Calculated properties

HSE06 hybrid DFT run on (11-20)-oriented Ti₂TaC₃ surface (P-3m1), 9.2 Å film (remark: doubtful: it includes the strain energy of another functional's geometry) finished: surface formation energy = 4.01 J/m2
DFT (PBEsol) run on ZnCdMg₆O₈ (C2/m) finished: B_0 = 157 GPa
BLYP run on ZnHgMg₂Te₄ (P-4m2), Ga_Zn center, 1 in 4 (remark: doubtful: it includes the strain energy of another functional's geometry) finished: substitutional energy = 0.54 eV
PET-OMat-S (machine-learned potential) run on ZnRb₂Ge (Cmcm), neutral Rbᵢ center, 32-atom cell, from the pure elements finished: E_f = 1.59 eV